DFT results

A nearest-neighbor Ge(Si)–Al(Si) pair in alpha-quartz silicon dioxide (charge 0, spin 1/2, about C1 symmetry, nucleus: O with 1 Ge at 1.80 Å and 1 Al at 1.84 Å, with the most spin) was studied in r²SCAN on HSE06 geometries (remark: HSE06, which gave the structure, may spread the hole too far; in a test radical the isotropic part was over 25% off the all-electron value), where its isotropic ¹⁷O hyperfine constant A_iso equals -68.2 MHz and its axial component of the ¹⁷O hyperfine tensor, (A∥ − A_iso)/2 equals -91.7 MHz. Within PBEsol on HSE06 geometries, a Fe(Hf) center in monoclinic hafnia in P2_1/c, monoclinic (charge -2, spin 2, about C1 symmetry, nucleus: O with 2 Hf at 1.98 to 2.05 Å and 1 Fe at 2.09 Å, 2.09 Å from the atom with the most spin) is found to have an isotropic ¹⁷O hyperfine constant A_iso of -10.9 MHz, an axial component of the ¹⁷O hyperfine tensor, (A∥ − A_iso)/2 of -1.74 MHz, a ¹⁷O C_Q of -1.19 MHz and a local spin population from Voronoi analysis of 0.057 electrons. A nearest-neighbor V(Al)–Cl(O) pair in α-aluminum oxide (charge -1, spin 1/2, about C1 symmetry, nucleus: O with 3 Al at 1.88 to 1.95 Å, with the most spin) was studied in HSE06 hybrid DFT, where its isotropic ¹⁷O hyperfine constant A_iso equals -58.2 MHz, its axial component of the ¹⁷O hyperfine tensor, (A∥ − A_iso)/2 equals -121 MHz, its ¹⁷O C_Q equals -12.7 MHz, its electric field gradient asymmetry parameter equals 0.22, its local spin population from Voronoi analysis equals 0.769 electrons and its s-projected spin magnetization within the atom's PAW sphere equals 0.013 electrons.